{"compound": "PdCrTiO6", "space_group": "No. 102", "method": "r2SCAN+U", "ΔEf [eV/atom]": -1.9}
{"compound": "Ba2CaTeO6", "space_group": "Fm-3m", "method": "r2SCAN meta-GGA", "ΔEf [eV/atom]": -2.6}